Calculated properties

When CaBi (Fm-3m) is calculated with rev-vdW-DF2, the magnetic moment is 0.00 μ_B/atom.

When Cd2Ni3O8 (C2/m) is calculated with r2SCAN+U+rVV10, the magnetic moment is 0.00 μ_B/atom.

When Cs2CdGeTe4 (C2) is calculated with r2SCAN+rVV10, the magnetic moment is 0.00 μ_B/atom.

When V3BN (Pnma) is calculated with r2SCAN, the magnetic moment is 0.00 μ_B/atom.

When Ra2PdV2O8 (C2/m) is calculated with r2SCAN, the magnetic moment is 0.00 μ_B/atom.

When neodymium oxyfluoride (Pnma) is calculated with r2SCAN+rVV10 (remark: 4f moments left out), the magnetic moment is 0.00 μ_B/atom.

When beryllium hydride (Cmce) is calculated with rev-vdW-DF2, the magnetic moment is 0.00 μ_B/atom.

We ran r2SCAN on LaGaAlN3 (Cc) and found that its magnetic moment is 0.00 μ_B/atom.

We ran r2SCAN on NdTa2O6 (Pmma) (remark: 4f moments left out; the magnetic order is undecided) and found that its magnetic moment is 0.05 μ_B/atom.

We ran PBEsol on CsLiSi2Te3 (R3) and found that its magnetic moment is 0.00 μ_B/atom.

We ran r2SCAN on LiMgO (P-3m1) and found that its magnetic moment is 0.00 μ_B/atom.

We ran r2SCAN+rVV10 on Nb2O3F3 (I213) and found that its magnetic moment is 0.12 μ_B/atom.

When Hf4Te3Se5 (P3m1) is calculated with r2SCAN, the magnetic moment is 0.00 μ_B/atom.

When Mg2VN2 (P-3m1) is calculated with r2SCAN, the magnetic moment is 0.00 μ_B/atom.

When Zn2In2RhVO9 (Cmcm) is calculated with r2SCAN, the magnetic moment is 0.00 μ_B/atom.

When MgH2 (Pa-3) is calculated with r2SCAN, the magnetic moment is 0.00 μ_B/atom.